First-principles data

Q: What does r²SCAN give for the As2In2TeZn (010) surface in Pmn21, #31?
A: The surface formation energy is 0.3 J m-2.

Q: What does r²SCAN give for the AgORb3 (21-30) surface in P63/mmc, #194?
A: The surface formation energy is 0.1 J m-2.